DFT results

Co3Ni (P-6m2, #187) / DFT-PBEsol / volume 10.4 Å³/atom
Mn2NbNi4Ta (P4/mmm, #123), +1% uniaxial strain along [001] / DFT-r2SCAN / volume 12.8 Å³/atom
Al3Au3ScZr2 (Amm2, #38), +1% biaxial strain in the (001) plane / DFT-r2SCAN / volume 18.7 Å³/atom
AlCo3Nb2 (P4/mmm, #123) / DFT-r2SCAN / volume 13.0 Å³/atom